Crystal, Space group, System, Functional, Remark, Result
TiSSe, -, two-dimensional crystal, PBEsol, doubtful, workfunction 5.5 eV
Ag6InSn, Pmm2, "Hg substituting for In, 1 in 4", PBE, -, density of states within about 0.4 eV of the Fermi energy 0.312 states/eV per atom